DFT results

| formula | symmetry | case | functional | result |
|---|---|---|---|---|
| ruthenium tantalum oxide RuTaO₄ | I4₁md, #109 | Ru-99 Mossbauer data | r²SCAN | isomer shift against Ru metal (Ru) -0.55 mm/s; quadrupole coupling (Ru) 0.62 mm/s; field gradient Vzz (Ru) 7.96 ×10²¹ V/m²; field gradient's asymmetry (Ru) 0.46 |
| zinc nickel oxide ZnNi₄O₅ | C2/m, #12 | - | r2SCAN+U | volume 9.3 Å³/atom |
| hP16-WB3 | P63/mmc | - | r²SCAN | states at the Fermi level 0.062 per eV per atom |
| rubidium sodium vanadium oxide RbNaV₂O₆ | C2/c, #15 | - | r²SCAN | quadrupole coupling size (Na) 1.33 MHz; highest NQR line (Na) 0.756 MHz; field gradient Vzz (V) -4.51 ×10²¹ V/m²; field gradient's asymmetry (V) 0.47; quadrupole coupling size (V) 5.67 MHz; highest NQR line (V) 1.19 MHz |
| intermetallic LaPt₂Sn₂ | P2₁/m, #11 | - | r²SCAN | mean Bader charge (La) 1.65 e; mean Bader charge (Pt) -1.32 e; mean Bader charge (Sn) 0.50 e |
| intermetallic BaPdPt₂ | R-3m, #166 | - | r²SCAN | wavelength (dip in reflectance) 720 nm; reflectance (dip in reflectance) 51 % |
| C₁₂H₂₂Se₂Si₂ | P-1, #2 | - | HSE06 | calculated least direct gap 4.62 eV; calculated band gap with spin-orbit coupling 4.51 eV |
| C₃H₈Cl₅N₂NaO₂Os | P-1, #2 | - | r2SCAN+rVV10 | elastic constant (C11) 24.7 GPa; elastic constant (C12) 9.2 GPa; elastic constant (C13) 10.9 GPa; elastic constant (C22) 26.2 GPa; elastic constant (C23) 15.0 GPa; elastic constant (C33) 37.8 GPa |